[r2SCAN+rVV10] rhombohedral Zr2Nb2C3 (space group R-3m): net magnetic moment = 0.00 μB per atom
[r2SCAN+rVV10] monoclinic Rb4Hf3S14 (space group C2/c): net magnetic moment = 0.00 μB per atom
[r2SCAN] Pt2CuIn (space group P4/mmm): net magnetic moment = 0.00 μB per atom
[r2SCAN+rVV10] tetragonal PrCu2Si2 (space group I4/mmm) (remark: 4f moments left out): net magnetic moment = 0.00 μB per atom
[r2SCAN] monoclinic Sc5O2 (space group C2/c): net magnetic moment = 0.00 μB per atom
[r2SCAN+rVV10] tetragonal Ac2SnTe (space group I41/amd): net magnetic moment = 0.00 μB per atom
[r2SCAN] Ba4Bi2O (space group I4mm): net magnetic moment = 0.00 μB per atom
[r2SCAN] orthorhombic ordered ZrGe1.5Si0.5 (space group Pmma): net magnetic moment = 0.00 μB per atom
[r2SCAN] monoclinic Ba3NF3 (space group P21/m): net magnetic moment = 0.00 μB per atom
[r2SCAN0] calcite-type AlBO3: net magnetic moment = 0.00 μB per atom
[r2SCAN] cubic Pr4GaSe3 (space group Pm-3m) (remark: 4f moments left out): net magnetic moment = 0.00 μB per atom
[HSE06] tetragonal BaCa3SiN4 (space group I41/a): net magnetic moment = 0.00 μB per atom
[r2SCAN] orthorhombic ordered Zr0.25Ti0.75C (space group Cmmm): net magnetic moment = 0.00 μB per atom